RPBE gives the (011) NaBa3O surface in Amm2 a DFT (RPBE) adsorption energy for N* of -0.68 eV. RPBE gives the (010) surface of Mn4FeGe in Cmmm a DFT (RPBE) adsorption energy for N* of -1.38 eV. RPBE gives Sc5AsS4 in C2/m a DFT (RPBE) adsorption energy for N* of 0.73 eV. RPBE predicts that the (130) ZnSc6S4 surface in Cmcm has a DFT (RPBE) adsorption energy for N* of -2.30 eV. RPBE predicts that Li4Pr3Sn4 in Immm (remark: −0.37 eV on another face) has a DFT (RPBE) adsorption energy for N* of -0.04 eV. RPBE predicts that Y4P3S in I4/mmm has a DFT (RPBE) adsorption energy for N* of 0.56 eV. RPBE gives the (001) CaMgGe surface in P4/nmm a DFT (RPBE) adsorption energy for N* of 0.82 eV. RPBE gives the (11-20) surface of Mn2Co4GaGe in R-3m (slab: large) a DFT (RPBE) adsorption energy for N* of -0.95 eV. RPBE predicts that the (100) surface of CoAsP in P21/c has a DFT (RPBE) adsorption energy for N* of 1.47 eV. RPBE gives the (10-11) HfZrN surface in P3m1 a DFT (RPBE) adsorption energy for N* of -2.73 eV. RPBE gives the (100) Ca3GaO surface in Pm-3m a DFT (RPBE) adsorption energy for N* of -1.12 eV. RPBE gives the (010) FeCo6Al5 surface in Cmmm a DFT (RPBE) adsorption energy for N* of -0.08 eV. RPBE predicts that the (10-14) Y2AsS surface in R-3m has a DFT (RPBE) adsorption energy for N* of 0.83 eV. RPBE gives the (10-10) HfMn3 surface in P3m1 (remark: relaxed again to a volume 10% smaller than its try's) a DFT (RPBE) adsorption energy for N* of -1.99 eV. RPBE gives the (100) La3AsS3 surface in P2_13 a DFT (RPBE) adsorption energy for N* of 0.46 eV. RPBE gives the (210) surface of Sc2Ge in Pnma a DFT (RPBE) adsorption energy for N* of -2.75 eV. RPBE predicts that YSi3 in I4/mmm has a DFT (RPBE) adsorption energy for N* of -0.55 eV. RPBE gives the (0001) BaCu2Ga surface in R-3m (remark: relaxed again to a volume 9% larger than its try's) a DFT (RPBE) adsorption energy for N* of -0.15 eV. RPBE predicts that the (0001) Fe4CoGe2 surface in R-3m has a DFT (RPBE) adsorption energy for N* of 0.71 eV. RPBE gives the (20-1) ordered MoAs1.5P0.5 surface in Cm a DFT (RPBE) adsorption energy for N* of 0.55 eV. RPBE predicts that the (20-1) Sr3MgSn3 surface in C2/m has a DFT (RPBE) adsorption energy for N* of 0.65 eV. RPBE predicts that the (101) Sr3Pd2Cu surface in Pnma has a DFT (RPBE) adsorption energy for N* of 0.35 eV. RPBE gives the (1-11) CoPd7Si8 surface in P-1 a DFT (RPBE) adsorption energy for N* of -0.26 eV. RPBE predicts that the (103) BaAg2Sn2 surface in I4/mmm has a DFT (RPBE) adsorption energy for N* of 1.15 eV.